Simulation summary

Within r2SCAN, O7SnV2 (Pa-3) is found to have a formation energy of -2.30 eV/atom. Within r2SCAN+U, B12Li11Mn12O36 (P1) is found to have a formation energy of -2.42 eV/atom. Ni7Tc (Fm-3m) was studied in OFR2, where its formation energy equals 0.08 eV/atom. Within r2SCAN0, O5Sc2Ti (Cmc21) is found to have a formation energy of -3.76 eV/atom. Within r2SCAN, BFe6Ge2 (P-62m) is found to have a formation energy of -0.10 eV/atom. F6NiTi (R-3) was studied in r2SCAN+U+rVV10, where its formation energy equals -3.14 eV/atom. Within r2SCAN, CeGe5Ru (C2/m) is found to have a formation energy of -0.28 eV/atom. Au4F5Na (I4/m) was studied in r2SCAN+rVV10, where its formation energy equals -1.03 eV/atom.